| Crystal | Space group | System | Functional | Remark | Result |
|---|---|---|---|---|---|
| an O vacancy near the interface of amorphous HfO2 on amorphous In2O3 | - | 5.0 Å into the amorphous In2O3 from interface 1, at a site bonded to 4 In, Fermi level at the VBM of amorphous In2O3, against O2 molecules | DFT-HSE06 | one site in one model; not checked against measurements | E_f (q = 0) 2.90 eV |
| diamond-cubic Ge | Fd-3m | substitutional Ga impurity next to the vacancy, at the measured lattice, charge -3, atom: Ga with 3 Ge at 2.42 to 2.43 Å, part of the defect | PBEsol ΔSCF on r2SCAN geometries | such values missed their lab check, which had only other elements; one k-point can split like atoms by about 0.3 eV; less sure, as charge may have moved towards the hole | Ga 2p XPS chemical shift vs. Ga on the Ge site (q = -1) 0.04 eV |
| S at the asymmetric 52.2° grain boundary (3 -4 0)/(2 -11 10) (Σ75) in fcc Ir | - | lowest arrangement found, 3.61 solute atoms per nm² | PBEsol + SOC + Landauer transport | the same calculation in r2SCAN missed its lab check on pure metals' clean boundaries; the solute changed the boundary's structure | segregation-induced change in GB specific resistance 0.108 fΩ m²; areal resistance 0.719 fΩ m²; 1 − T̄ for electrons incident from the (3 -4 0) grain (T̄ = mean transmission probability) 58.5 %; 1 − T̄ for electrons incident from the (2 -11 10) grain (T̄ = mean transmission probability) 57.9 %; G/A (Landauer) 0.8089 ×10¹⁵ S/m² |
| TaAl3 | I4/mmm | D022 structure, in biaxial tension in (110), equal strains in the plane, free along its normal | DFT-r2SCAN | - | volume strain εV at 0.8% in-plane biaxial strain 1.4 %; volume strain εV at 2% in-plane biaxial strain 3.5 %; volume strain εV at 4% in-plane biaxial strain 7.0 %; volume strain εV at 6% in-plane biaxial strain 10.7 %; volume strain εV at 8% in-plane biaxial strain 14.5 %; volume strain εV at 10% in-plane biaxial strain 18.4 % |